formula, method, remark, thermochemical threshold energy at 0 K [eV]
the gas-phase ion-pair formation e⁻ + GeHEt → GeEt⁺ + H⁻ + e⁻, B2GP-PLYP-D3(BJ)//ωB97X-D3(BJ), not checked against measurements, 9.14